Calculated properties

formula	symmetry	system	functional	remark	result
metal-ferroelectric-metal stack of (001)-oriented P4mm PbTiO3 and Ir(001) electrodes at zero bias	-	17 cation planes thick, ending in TiO2, fcc Ir strained to fit the film, abrupt single-domain model	LDA on r2SCAN+rVV10 geometries	the same calculation in HSE06 missed its lab check; carriers spilled into the film in r2SCAN+rVV10, so barriers and fields reflect a pinned band edge, not the interface	Schottky barrier for electrons ΦBn (P away from the contact) 0.32 eV; Schottky barrier for electrons ΦBn (P toward the contact) -0.36 eV; hole Schottky barrier height with polarization pointing away from the interface 1.27 eV; depth of the valence-band maximum below the electrode Fermi level (P toward the interface) 1.96 eV
α-Al2O3	R-3c	Si on Al's site next to interstitial H, in its lowest form at each charge	r²SCAN	the pair may not be bound; not checked against measurements	algebraically smallest eigenvalue of Pij, the elastic dipole tensor, in the +2 charge state with EF at the valence-band edge (positive if the crystal expands) -6.0 eV; median eigenvalue of Pij for q = +2 and EF = Ev (positive = lattice expansion) -1.8 eV; largest principal elastic dipole component, q = +2, Fermi level referenced to and set at the VBM (positive sign for lattice dilation) 14.6 eV
O vacancy with added N near the amorphous Al2O3/amorphous InGaZn4O7 interface	-	2.2 Å into the amorphous InGaZn4O7 from interface 1	HISS	one site in one model; the same calculation in HSE06 missed its lab check	0/-1 trap level above the valence band edge of amorphous InGaZn4O7 2.32 eV
the fcc Rh(111) / about 20 Å of melt-quenched TaN / fcc Rh(111) junction	-	the lowest in energy of 3 small samples, listed from the bottom up, close-packed rows parallel, the two leads twinned	PBEsol	the same calculation in r2SCAN missed its lab check; a learned potential made the glass	rigid-separation work at the weakest cleavage plane 4.04 J/m²; relaxed work of separation at the weakest rigid cut 3.92 J/m²; rigid-cut work of separation, lower Rh/TaN 5.96 J/m²; rigid work of adhesion of the TaN/top Rh interface 5.96 J/m²
the reaction CH3NH2* → CH2NH2* + H* on Al/Ni-terminated NiAl(110)	-	-	rev-vdW-DF2	this method missed its lab check	transition-state energy relative to the adsorbed reactant 1.41 eV; TS energy vs. gas-phase reactant 0.33 eV
non-crystalline In–Ga–Zn oxide with [In]:[Ga]:[Zn] = 4:1:1	-	O atom (bonded to 2 Ga and 1 Zn at 1.85 to 1.99 Å), defect-free, quenched sample 1	HSE06 on r2SCAN geometries	such values missed their lab check; a learned potential made the glass	¹⁷O quadrupole coupling constant (C_Q) 5.70 MHz
gaseous AuH	-	name: gold monohydride	r2SCAN-D4//ωB97X-D3(BJ)	not checked against measurements	vertical ionization potential 10.23 eV; ionization energy (adiabatic) 10.23 eV; vertical electron affinity 0.79 eV; EA_ad 0.84 eV; anion vertical electron detachment energy (VEDE) 0.94 eV
amorphous In-Ga-Zn oxide (In:Ga:Zn = 2:3:1)	-	In atom (bonded to 5 O; 3.84 Å from the defect) at an O vacancy holding one H (charge +1; as H on metal; the missing O was bonded to 1 In and 2 Ga; nearest metals Ga at 1.8 Å, In at 2.2 Å, Ga at 2.9 Å, Ga at 3.4 Å and Ga at 3.6 Å)	HSE06 on r2SCAN geometries	such values missed their lab check, which had only other elements; a learned potential made the glass; includes a lasting rearrangement of the glass	¹¹⁵In quadrupolar coupling constant C_Q -124 MHz
diamond cubic Si	Fd-3m	Ag migration by the interstitial mechanism, path: the lowest for long-range travel, charge +1	r²SCAN	this method missed its lab check	migration volume (positive if pressure raises the barrier) 3.7 Å3; rate of change of the diffusion barrier with equibiaxial tensile strain in the (001) plane -28 meV/%; (∂Em/∂ε)_min over orientations, uniaxial stress along [110], tension positive -31 meV/%; largest (most positive) strain coefficient of the migration energy among orientations, under uniaxial tension along [110] 4 meV/%
bare (110) face of RuAl	-	surface Al atom (bonded to 6 Ru and 4 Al, and to Cl of the adsorbate; level with the adsorbate-free surface's top heavy atom) beside adsorbed atomic Cl, coverage 1.00 per nm²	r2SCAN+rVV10	-	shortest Al-Ru bond distance 2.54 Å; d_max(Al–Ru) 2.68 Å; length of the shortest aluminum–aluminum bond 2.90 Å; maximum Al–Al bond length 3.01 Å; surface–adsorbate Al–Cl bond length 2.42 Å
borazine adsorbed on α-cristobalite SiO2(101) with 4.9 single silanols per nm²	-	coverage 0.61 per nm², intact	HSE06-D3//r2SCAN+rVV10	the same calculation in r2SCAN+rVV10 missed its lab check	E_ads (negative for stable adsorption) -0.60 eV
adsorbed Mn monomer on Ru(0001) with a complete H adlayer occupying the threefold fcc sites	-	-	rev-vdW-DF2	the same calculation in r2SCAN+rVV10 missed its lab check on metal adatoms	adsorption energy relative to the free atom (negative = bound) -2.567 eV
a-In-Ga-O (cation ratio In:Ga = 1:1)	-	O atom (bonded to 1 In and 2 Ga; to 2 In and 2 Ga without the defect; 1.91 Å from the defect) at an O vacancy (charge +2; the missing O was bonded to 1 In and 2 Ga; nearest metals Ga at 2.3 Å, Ga at 2.3 Å, Ga at 2.6 Å, Ga at 2.8 Å and In at 3.1 Å)	r²SCAN	not checked against measurements; a learned potential made the glass; without the cell's charged background, about 0.2 eV higher per unit of positive charge; with the core hole its sign may differ	O 1s binding energy shift in the initial-state approximation, relative to the O mean in the pristine film 0.31 eV; initial-state O 1s core-level shift (CLS) from the same atom's binding energy in the pristine structure 0.07 eV
bare GaN(10-10) surface	-	reaction Si (adatom) + Ga (top layer) → Si (top layer) + Ga (adatom) (incorporation of an adatom), 1.32 nm² cell	RPBE//r2SCAN+rVV10	not checked against measurements	ΔE_inc (negative if favourable) -1.75 eV
Cd + Sn system (two neutral atoms in free space)	-	lowest electronic state found, relative to the separate atoms	scalar-relativistic PBE0	not checked against measurements	interatomic potential at 2.4 Å -0.147 eV; interatomic potential at 2.6 Å -0.558 eV
a free-standing (001) film of 6 cation layers cut from polar orthorhombic (Pca21) Hf0.5Zr0.5O2	-	polar axis c, Hf and Zr in alternate planes, with 1 × (O replaced by 2 Cl) on each face per 26 Å² cell, faces named by its polarization as cut	r2SCAN+rVV10	not checked against measurements; the film left that phase as it relaxed, and what it became depends on the search	average bond length d_avg of O coordinated to 4 metal atoms at the surface with positive polarization charge 2.19 Å; average Bader charge of 4-fold coordinated O on the positive polar surface -1.36 e